LaZn5(11-21)/LaP(100) / r2SCAN+rVV10 / shortest distance across the interface 2.40 Å / interface dipole 0.42 eV
NbSb2(20-1)/InGaZnO4(11-20) / r2SCAN+rVV10 / shortest distance across the interface 2.05 Å / interface dipole 0.48 eV
P-3m1 Sc2C(01-11) on R-3m AgInO2(01-12) / r2SCAN+rVV10 / shortest distance across the interface 2.02 Å / interface dipole -1.09 eV
TiSi(001)/Bi2Se3(0001) / r2SCAN+rVV10 / shortest distance across the interface 2.52 Å / interface dipole -1.26 eV
NiSb(0001)/hexagonal Si3N4(0001) / r2SCAN+rVV10 / shortest distance across the interface 1.88 Å / interface dipole -1.32 eV
LaMg2(100)/tetragonal BaTiO3(100) / r2SCAN+rVV10 / shortest distance across the interface 2.15 Å / interface dipole -0.69 eV
Hf5Te4(100)/GdNbO4(010) / r2SCAN+rVV10 / shortest distance across the interface 2.13 Å / interface dipole -0.13 eV
P63/mmc Ti3Al(10-10) on F-43m GaN(100) / r2SCAN+rVV10 / shortest distance across the interface 1.96 Å / interface dipole -3.16 eV
Ru(0001)/tetragonal ZrO2(101) / r2SCAN+rVV10 / shortest distance across the interface 2.09 Å / interface dipole 0.60 eV
Pm-3m LaSn3(110) on P-3m1 ZrS2(0001) / r2SCAN+rVV10 / shortest distance across the interface 2.80 Å / interface dipole -2.03 eV
HfRu(100)/SrO(100) / r2SCAN+rVV10 / shortest distance across the interface 2.35 Å / interface dipole 2.38 eV
V3Sn(100)/MgTa2O6(101) / r2SCAN+rVV10 / shortest distance across the interface 1.89 Å / interface dipole -0.31 eV
Ta4AlC3(0001)/CdP2(100) / r2SCAN+rVV10 / shortest distance across the interface 2.51 Å / interface dipole 1.11 eV
VRh3(111)/HfS2(0001) / r2SCAN+rVV10 / shortest distance across the interface 2.30 Å / interface dipole -0.31 eV
ThTe(100)/InNbO4(110) / r2SCAN+rVV10 / shortest distance across the interface 2.18 Å / interface dipole 0.43 eV
P63/mmc NiSb(10-10) on P42/mnm NiF2(110) / r2SCAN+rVV10 / shortest distance across the interface 2.20 Å / interface dipole -1.15 eV
Cmcm Zr3AlN(001) on Pm-3m BaZrO3(110) / r2SCAN+rVV10 / shortest distance across the interface 2.01 Å / interface dipole 1.01 eV
Zr3AlN(010)/Sr2Ta2O7(010) / r2SCAN+rVV10 / shortest distance across the interface 2.08 Å / interface dipole 1.04 eV
Ac(110)/ScAlN2(110) [wurtzite (10-10)] / r2SCAN+rVV10 / shortest distance across the interface 2.60 Å / interface dipole 0.50 eV
P63/mmc Hf2S(0001) on I-42d CuPN2(100) / r2SCAN+rVV10 / shortest distance across the interface 2.08 Å / interface dipole -0.14 eV
Nb3Si(100)/SnTe(100) / r2SCAN+rVV10 / shortest distance across the interface 2.64 Å / interface dipole -0.37 eV
MoSi2(001)/rhombohedral MoS2(0001) / r2SCAN+rVV10 / shortest distance across the interface 2.62 Å / interface dipole -0.33 eV
Al5C3N(0001)/SiO2(110) (I-42d) / r2SCAN+rVV10 / shortest distance across the interface 1.74 Å
HoRh(100)/cubic LaAlO3(100) / r2SCAN+rVV10 / shortest distance across the interface 2.17 Å / interface dipole 1.54 eV